DFT results

Ir4SiTe7 [R3]; r²SCAN; shear modulus: 73 GPa; Young's modulus E: 184 GPa
Gd2YO3ClF2 [P4/nmm]; r2SCAN+rVV10; theoretical lowest direct bandgap: 4.42 eV
NbCrSi [P-62m]; r²SCAN; average energy of a set of vacancies: 2.08 eV
CuAl2O3(OH) [Pmn2_1]; HSE; theoretical energy gap: 4.04 eV